Task: estimate the r2SCAN with HSE06 band edges result for Tm on Li's site in K2LiAlP2 (Ibam).
Answer: number of unpaired electrons outside 4f shells in charge state +2 0.00 and number of unpaired electrons outside 4f shells in charge state +1 1

Q: What does r2SCAN+rVV10 give for a dilute Cu solute in hexagonal Sb2Te (P-3m1) (remark: it replaces Sb)?
A: The ΔH_soln (at solute saturation) is 0.07 eV and the ΔV on adding the solute is -13.7 Å³ per solute atom.

Task: estimate the r2SCAN+rVV10 result for C₅H₇AgO₂ (P2₁/c, #14).
Answer: NN H–C separation 1.09 angstrom, NN C–O separation 1.26 angstrom, nearest-neighbour spacing d(C–C) 1.35 angstrom and NN Ag–O separation 2.22 angstrom

Task: estimate the HSE result for Ge on Si's site next to a vacancy of Si in diamond cubic Si (Fd-3m).
Answer: spin magnetic moment in the +2 charge state 0 μ_B and spin magnetic moment in the +1 charge state 1 μ_B

Q: What does HSE give for the vacancy-Se pair (V_As–Se_As) in zinc-blende GaAs (remark: Se_As–v_As can rearrange into a lower defect; shallow levels aren't counted)?
A: The max. stable charge state is 2 e.

Task: estimate the HSE result for C on O's site next to N on O's site in β-Ga2O3 (C2/m).
Answer: Eb (C_O••• + N_O× → (C_O-N_O)•••, energy cost of separating the pair) 2.87 eV and Eb (C_O× + N_O′ → (C_O-N_O)′, energy cost of separating the pair) 1.85 eV

Q: What does r2SCAN+rVV10 give for a neutral Ca monovacancy in CaB₂O(OH)₆·2H₂O (P1̄, #2) (Ca-rich)?
A: The net magnetic moment change Δμ is 0.0 μ_B.

Q: What does r²SCAN give for a neutral Sn monovacancy in Zn₂SnGeAs₄ (I4̄, #82) (Sn-rich) (remark: ends as As on Sn's site beside a vacancy of As)?
A: The defect formation enthalpy ΔHf is 2.12 eV.

Q: What does r²SCAN give for a dilute Al solute in B2 CoGa (Pm3̄m, #221) (remark: it replaces Ga; with a chemical potential of -0.38 eV for the replaced atom)?
A: The enthalpy of solution from the pure element is -1.09 eV.

Task: estimate the r²SCAN result for the (201) facet of Zr₄PSe₅ (C2/m, #12) (terminated by Se over Zr and Zr).
Answer: vacuum work function 4.45 eV

Q: What does DD-RSH-CAM give for a Sr monovacancy in SrCaNF (R3m, #160)?
A: The (3+/4+) defect level above the top of the valence band is 1.38 eV, the (3+/4+) defect level below the bottom of the conduction band is 2.33 eV, the (2-/+) defect level above the top of the valence band is 1.96 eV and the (2-/+) defect level below the bottom of the conduction band is 1.75 eV.

Q: What does r2SCAN+rVV10 with HSE06 band edges give for Be incorporated on the B sublattice in Sn₅(BF₄)F₉ (P2₁/c, #14)?
A: The number of singly occupied orbitals in the +1 charge state is 0.00, the number of singly occupied orbitals in the 0 charge state is 1 and the number of singly occupied orbitals in the -1 charge state is 0.00.

Task: estimate the r2SCAN with HSE06 band edges result for Er incorporated on the Li sublattice in LiZn(CO₃)(OH) (Pmn2₁, #31) (remark: further charges may be stable).
Answer: ZPL energy for hole capture by the +1 charge state 4.18 eV, reorganisation energy λ for hole capture by a centre of charge +1 2.27 eV, average vibrational quantum for hole capture by a center of charge +1 101 meV, classical hole capture barrier from the configuration coordinate diagram (initial charge +1) 0.40 eV, luminescence band maximum for radiative capture of a hole by the defect with charge +1 1.91 eV and emission bandwidth at room temperature for hole capture by a center of charge +1 1.15 eV

Q: What does HSE give for the (110) facet of cubic Sc₂O₃ (terminated by Sc over 3 O, from the bulk band edges)?
A: The VBM depth below vacuum is 6.44 eV.

Q: What does r²SCAN give for the (001) facet of Ag₂Cu(NO₃)₄ (P1̄, #2) (terminated by O (out of NO) over half a plane of O, N (out of NO), O, N (out of NO) and O, from the bulk band edges)?
A: The VBM depth below vacuum is 7.56 eV.

Q: What does HSE give for a random alloy of GaSe0.25S0.75 (P63/mmc)?
A: The K-point conduction-band edge measured from the valence-band top is 2.42 eV.